Simulation summary

DFT (r2SCAN) predicts that Ba4PI4Br [C2/m] has a formation energy per atom of -2.07 eV per atom.
DFT (PBEsol) gives CsRb2K2H5 [C2/m] a formation energy per atom of -0.19 eV per atom.
DFT (PBEsol) predicts that HfSn2GeO8 [Pmmm] has a formation energy per atom of -2.12 eV per atom.
PET-MAD-S 1.6 (machine-learned potential) predicts that Rb2LiScF6 [Fm-3m] has a formation energy per atom of -3.63 eV per atom.
SevenNet-l3i5 (machine-learned potential) predicts that K6B2Sb2AsP [P1] has a formation energy per atom of -0.27 eV per atom.
PET-OMat-S (machine-learned potential) gives Li2MgI4 [C2/m] a formation energy per atom of -1.23 eV per atom.
rVV10 gives HfNb2S6 [P-31m] a formation energy per atom of -1.29 eV per atom.
DFT (LDA) gives RbIrSe2 [R-3m] a formation energy per atom of -0.66 eV per atom.